We ran r2SCAN on HSE06 geometries on the Ti_Si–S_C pair in 4H-carborundum (4H polytype, charge +1, spin 1/2, on the quasi-cubic site of C and the quasi-cubic site of Si, about Cs symmetry, nucleus: Si with 3 C at 1.84 to 1.85 Å and 1 S at 2.17 Å, 3.78 Å from the atom with the most spin, mean of 2 alike) (remark: not fully relaxed; the isotropic part lacks core polarization) and found that its ²⁹Si isotropic hyperfine coupling constant is -21.5 MHz and its anisotropic ²⁹Si hyperfine constant b (A∥ = a + 2b) is -1.67 MHz.
We ran DFT-HSE06 on Au_Si in zinc-blende SiGe (an ordered alloy, charge 0, spin 1/2, about Cs symmetry, nucleus: Si with 4 Ge at 2.39 to 2.40 Å, 4.64 Å from the atom with the most spin, mean of 2 alike) (remark: not the lowest state that a search found; the ground state is unsure; sensitive to the k-mesh; rough, as it's sensitive to the k-mesh; the isotropic part lacks core polarization) and found that its ²⁹Si isotropic hyperfine coupling constant is -13.8 MHz and its anisotropic ²⁹Si hyperfine constant b (A∥ = a + 2b) is -3.12 MHz.
When the B_Si–Al_Si pair in beta-trisilicon tetranitride (charge -1, spin 1/2, about Cs symmetry, nucleus: Si with 4 N at 1.71 to 1.78 Å, 1.78 Å from the atom with the most spin) is calculated with PBEsol on HSE06 geometries (remark: the isotropic part lacks core polarization), the ²⁹Si isotropic hyperfine coupling constant is 22.1 MHz and the anisotropic ²⁹Si hyperfine constant b (A∥ = a + 2b) is -0.54 MHz.
When the Te_Si–Bi_Si pair in elemental silicon (Si) (charge 0, spin 1/2, about C3v symmetry, nucleus: Si with 4 Si at 2.35 to 2.36 Å, 5.72 Å from the atom with the most spin, mean of 6 alike) is calculated with r2SCAN on HSE06 geometries (remark: probably depends on the cell's size; the isotropic part lacks core polarization), the ²⁹Si isotropic hyperfine coupling constant is -20.7 MHz and the anisotropic ²⁹Si hyperfine constant b (A∥ = a + 2b) is -0.35 MHz.
We ran DD-PBE0 on HSE06 geometries on the Vac_Y–Si_Y pair in cubic yttrium sesquioxide (charge -1, spin 1/2, on the Y site with 6 O at a mean 2.28 Å and the Y site with 6 O at a mean 2.28 Å, about C1 symmetry, nucleus: Si with 4 O at 1.65 to 1.69 Å, part of the defect, 3.04 Å from the atom with the most spin) (remark: this charge is never the stable one; the isotropic part lacks core polarization) and found that its ²⁹Si isotropic hyperfine coupling constant is 2.38 MHz and its anisotropic ²⁹Si hyperfine constant b (A∥ = a + 2b) is -0.45 MHz.
We ran PBEsol on HSE06 geometries on the Vac_La–Si_La pair in hexagonal lanthanum sesquioxide (charge -1, spin 1/2, about C1 symmetry, nucleus: Si with 4 O at 1.63 to 1.68 Å and 1 La at 3.25 Å, part of the defect, 3.85 Å from the atom with the most spin) (remark: this charge is never the stable one; the isotropic part lacks core polarization) and found that its ²⁹Si isotropic hyperfine coupling constant is 0.33 MHz and its anisotropic ²⁹Si hyperfine constant b (A∥ = a + 2b) is -0.22 MHz.
We ran DFT-HSE06 on the Mg_Si–Ge_Si pair in quartz (silicon(IV) oxide) (P3221) (charge -1, spin 1/2, about C1 symmetry, nucleus: Si with 4 O at 1.61 to 1.62 Å, 5.78 Å from the atom with the most spin) (remark: HSE06, which gave the structure, may spread the hole too far; the isotropic part lacks core polarization) and found that its ²⁹Si isotropic hyperfine coupling constant is 1.06 MHz and its anisotropic ²⁹Si hyperfine constant b (A∥ = a + 2b) is -0.22 MHz.
We ran PBEsol on HSE06 geometries on Y_Hf in hafnon (hafnium(IV) silicate) (charge 0, spin 1/2, about C1 symmetry, nucleus: Si with 4 O at 1.61 to 1.66 Å, 2.91 Å from the atom with the most spin) (remark: the defect's images may have set the spin's place; the isotropic part lacks core polarization) and found that its ²⁹Si isotropic hyperfine coupling constant is 10.8 MHz and its anisotropic ²⁹Si hyperfine constant b (A∥ = a + 2b) is -0.44 MHz.
We ran DD-PBE0 on HSE06 geometries on Mn_Si in sinoite (disilicon dinitride oxide) (charge 0, spin 3/2, about C1 symmetry, nucleus: Si with 1 O at 1.62 Å and 3 N at 1.72 to 1.73 Å, 2.97 Å from the atom with the most spin) (remark: the isotropic part lacks core polarization) and found that its ²⁹Si isotropic hyperfine coupling constant is -6.92 MHz and its anisotropic ²⁹Si hyperfine constant b (A∥ = a + 2b) is -0.87 MHz.
When the Si_Hf–Al_Hf pair in hafnium(IV) oxide (HfO2) (Pca21) (charge 0, spin 1/2, about C1 symmetry, nucleus: Si with 4 O at 1.64 to 1.67 Å, part of the defect, 2.82 Å from the atom with the most spin) is calculated with DFT-HSE06 (remark: a lower, rearranged state exists; the electron may be partly the host's own; the isotropic part lacks core polarization), the ²⁹Si isotropic hyperfine coupling constant is 3.16 MHz and the anisotropic ²⁹Si hyperfine constant b (A∥ = a + 2b) is -0.34 MHz.
When Vac_O in zircon-type ZrSiO4 (charge +1, spin 1/2, about Cs symmetry, nucleus: Si with 3 O at 1.61 Å, with the most spin) is calculated with DD-PBE0 on HSE06 geometries (remark: this charge is never the stable one; the isotropic part lacks core polarization), the ²⁹Si isotropic hyperfine coupling constant is -493 MHz and the anisotropic ²⁹Si hyperfine constant b (A∥ = a + 2b) is -40.8 MHz.